Computed values

pre-reactive complex of the gas-phase protonolysis reaction V(N(CH3)2)4 + CH3OH -> V(N(CH3)2)3(CH3O) + HN(CH3)2, doublet
functional: r2SCAN-D4//ωB97X-D3(BJ)
remark: not checked against measurements
enthalpy at 298 K relative to the separated reactants: -26.9 kJ/mol

prereactive complex of the gas-phase abstraction Al(N(CH3)2)3 + NH2 → Al(CH3NCH2)(N(CH3)2)2 + NH3, doublet
functional: PW6B95-D3(BJ)//ωB97X-D3(BJ)
remark: not checked against measurements
enthalpy at 298 K relative to the separated reactants: -190.2 kJ/mol

the reactant complex of the gas-phase ligand exchange CuI + SiH(CH3)3 → CuH + SiI(CH3)3, singlet
functional: r2SCAN-D4//ωB97X-D3(BJ)
remark: not checked against measurements
enthalpy at 298 K relative to the separated reactants: -127.1 kJ/mol

reactant complex of the gas-phase abstraction Co(Me-amd)2 + H → Co(CH3NC(CH2)NCH3)(Me-amd) + H2, quintet; Me-amd: N,N'-dimethylacetamidinate
functional: PW6B95-D3(BJ)//ωB97X-D3(BJ)
remark: not checked against measurements
enthalpy at 298 K relative to the separated reactants: -2.1 kJ/mol

product complex of the gas-phase ligand exchange Cu(acac)2 + AlI3 → Cu(acac)I + Al(acac)I2, doublet; acac: acetylacetonate
functional: PW6B95-D3(BJ)//ωB97X-D3(BJ)
remark: not checked against measurements
enthalpy at 298 K relative to the separated reactants: -190.5 kJ/mol

reactant complex of the gas-phase reaction Hf(CH3O)(MeCp)2(CH3) + Si(O)(OSiH3)2 → Hf(OSi(OSiH3)2(cyclo[C(CH3)CHCHCHCH]))(CH3O)(MeCp)(CH3), singlet; second reactant: a molecular model of a silanone, which is an Si=O; surface modeled: silica
functional: PBE0-D3(BJ)//ωB97X-D3(BJ)
remark: not checked against measurements
enthalpy at 298 K relative to the separated reactants: -33.0 kJ/mol

reactant complex (RC) for the abstraction SnCl2(g) + SiCl3(g) → SnCl(g) + SiCl4(g), doublet
functional: r2SCAN-D4//ωB97X-D3(BJ)
remark: not checked against measurements
enthalpy at 298 K relative to the separated reactants: -72.9 kJ/mol

the reactant complex of the gas-phase protolysis HfI4 + HCOOH → Hf(HCOO)I3 + HI, singlet
functional: PW6B95-D3(BJ)//ωB97X-D3(BJ)
remark: not checked against measurements
enthalpy at 298 K relative to the separated reactants: -63.9 kJ/mol

post-reaction complex of the ligand exchange SiCl2(CH3)2 + Al(CH3)3 → SiCl(CH3)3 + Al(CH3)2Cl in the gas phase, singlet
functional: PW6B95-D3(BJ)//ωB97X-D3(BJ)
remark: not checked against measurements
enthalpy at 298 K relative to the separated reactants: -122.7 kJ/mol

reactant complex of the gas-phase oxidative addition WCp2 + SiH2Cl2 → W(SiH2Cl)Cp2Cl, triplet
functional: r2SCAN-D4//ωB97X-D3(BJ)
remark: not checked against measurements; strong spin-orbit coupling is left out
enthalpy at 298 K relative to the separated reactants: -42.9 kJ/mol

reactant-side complex (gas-phase protolysis, PtF5I + HI → PtF4I2 + HF), triplet
functional: ωB97M-V//ωB97X-D3(BJ)
remark: not checked against measurements; strong spin-orbit coupling is left out
enthalpy at 298 K relative to the separated reactants: -70.4 kJ/mol

reactant-side complex (gas-phase protolysis, Hf(OH)F3 + H2O → Hf(OH)2F2 + HF), singlet
functional: PBE0-D3(BJ)//ωB97X-D3(BJ)
remark: not checked against measurements
enthalpy at 298 K relative to the separated reactants: -63.2 kJ/mol

the reactant complex of the gas-phase ligand exchange Ga(C2H5)2(CH3) + Al(CH3)3 → Ga(C2H5)(CH3)2 + Al(C2H5)(CH3)2, singlet
functional: PBE0-D3(BJ)//ωB97X-D3(BJ)
remark: not checked against measurements
enthalpy at 298 K relative to the separated reactants: -69.3 kJ/mol

pre-reaction complex of the gas-phase ligand exchange Al(C2H5)2(CH3) + Zn(C2H5)2 → Al(C2H5)3 + Zn(C2H5)(CH3), singlet
functional: ωB97M-V//ωB97X-D3(BJ)
remark: not checked against measurements
enthalpy at 298 K relative to the separated reactants: -44.1 kJ/mol

the reactant complex of the gas-phase ligand exchange Al(C2H5)3 + SiCl(CH3)3 → Al(C2H5)2Cl + Si(CH2CH3)(CH3)3, singlet
functional: ωB97M-V//ωB97X-D3(BJ)
remark: not checked against measurements
enthalpy at 298 K relative to the separated reactants: -41.5 kJ/mol

the reactant complex of the gas-phase oxidative addition Ru(PhEt) + HBr → RuH(PhEt)Br, triplet; PhEt: ethylbenzene
functional: PW6B95-D3(BJ)//ωB97X-D3(BJ) (ωB97X-V for some structures)
remark: not checked against measurements
enthalpy at 298 K relative to the separated reactants: -54.4 kJ/mol

intermediate of the gas-phase protolysis TiCpCl3 + N2H4 → Ti(NH2NH)CpCl2 + HCl, singlet, whose only reacting bonds are the old H-N and the new Ti-N
functional: PBE0-D3(BJ)//ωB97X-D3(BJ)
remark: not checked against measurements
enthalpy at 298 K relative to the separated reactants: -28.5 kJ/mol

pre-reaction complex of the gas-phase ligand exchange TiH3Cl + AlH3 → TiH4 + AlH2Cl, singlet
functional: r2SCAN-D4//ωB97X-D3(BJ)
remark: not checked against measurements
enthalpy at 298 K relative to the separated reactants: -190.3 kJ/mol

reactant complex of the gas-phase abstraction Co(tmeda)Cl2 + OH → Co(CH3N(CH3)CH2CHN(CH3)CH3)Cl2 + H2O, triplet; tmeda: tetramethylethylenediamine
functional: ωB97M-V//ωB97X-D3(BJ)
remark: not checked against measurements; spin-contaminated
enthalpy at 298 K relative to the separated reactants: -114.9 kJ/mol

post-reactive complex for HfI4 + Si2Cl6 → Hf(SiCl3)I3 + SiCl3I (silylation, gas phase), singlet
functional: PW6B95-D3(BJ)//ωB97X-D3(BJ)
remark: not checked against measurements
enthalpy at 298 K relative to the separated reactants: 59.5 kJ/mol

post-reaction complex of the ligand exchange Mo(CH3)2Cl2 + Al(CH3)3 → Mo(CH3)3Cl + Al(CH3)2Cl in the gas phase, triplet
functional: PW6B95-D3(BJ)//ωB97X-D3(BJ)
remark: not checked against measurements
enthalpy at 298 K relative to the separated reactants: -102.6 kJ/mol

reactant complex of the gas-phase oxidative addition Mo(CH2CHCH2)Cp(CO) + CH4 → MoH(CH2CHCH2)(CH3)Cp(CO), singlet
functional: PW6B95-D3(BJ)//ωB97X-D3(BJ)
remark: not checked against measurements
enthalpy at 298 K relative to the separated reactants: -25.2 kJ/mol

reactant-side complex (gas-phase protolysis, Mo(NH2)3Cl2 + NH3 → Mo(NH2)4Cl + HCl), doublet
functional: PW6B95-D3(BJ)//ωB97X-D3(BJ)
remark: not checked against measurements
enthalpy at 298 K relative to the separated reactants: -46.3 kJ/mol

post-reaction complex of the ligand exchange Ta(CH3)2Cl3 + Al(CH3)3 → Ta(CH3)3Cl2 + Al(CH3)2Cl in the gas phase, singlet
functional: ωB97M-V//ωB97X-D3(BJ)
remark: not checked against measurements
enthalpy at 298 K relative to the separated reactants: -75.7 kJ/mol